With r2SCAN+SOC, we obtain for electrons in RbVO2(SO4)·3H2O in P21 (remark: The electrons are so heavy that they may hop rather than move in bands, which the calculation assumes) a Seebeck coefficient S at T = 300 K and doping concentration 1e+18 cm⁻³ of -760 μV/K, a Seebeck coefficient S at T = 300 K and doping concentration 1e+19 cm⁻³ of -561 μV/K, a Seebeck coefficient S at T = 300 K and doping concentration 1e+20 cm⁻³ of -363 μV/K and a Seebeck coefficient S at T = 300 K and doping concentration 1e+21 cm⁻³ of -164 μV/K.
Calculations on holes in In2(C2O4)(SeO3)2·4H2O in No. 2 with r2SCAN+SOC yield a maximum PF/τ at 300 K of 9.2 ×10¹⁰ W/(m K² s), a maximum PF/τ at 600 K of 14 ×10¹⁰ W/(m K² s) and a maximum PF/τ at 900 K of 15 ×10¹⁰ W/(m K² s).
With r2SCAN+U+rVV10, we obtain for CoZrBr6 in No. 15 (at 300 K) a median speed of the phonons responsible for heat conduction along the easiest heat-flow direction of 1.3 km/s and a median heat-carrier lifetime in the most thermally conductive direction of 8.5 ps.
With HSE06+SOC, we obtain for BaAg2ZrS4 in No. 23 an undoped a-axis Seebeck coefficient at 900 K of 218 μV/K, an undoped b-axis Seebeck coefficient at 900 K of 578 μV/K and a thermoelectric power of the undoped crystal parallel to the c axis at 900 K of 403 μV/K.